DFT results

Q: What does rev-vdW-DF2 give for solid Ti(C12H21Si)2 (C12H21Si has SMILES Cc1c(C)c([Si](C)(C)C)[c-](C)c1C) (molecular crystal, space group Cmce, 2 formula units per primitive cell)?
A: The mean Ti–C bond distance is 2.307 Å, the nearest C–H distance between neighboring molecules is 2.53 Å, the shortest intermolecular H···H distance is 2.15 Å and the shortest intermolecular C···C distance is 3.63 Å.